Simulation summary

| Formula | Space group | Case | Theory | Result |
|---|---|---|---|---|
| CaMgO2 | Pmmn | +0.8% biaxial strain in the (001) plane | r2SCAN | strain energy 1.333 meV atom⁻¹; mean in-plane stress σ∥ (positive = tensile) 2.278 GPa |
| HfSeTe | P3m1 | - | optB88-vdW | density of states within about 0.2 eV of the Fermi energy 0.139 states/eV per atom |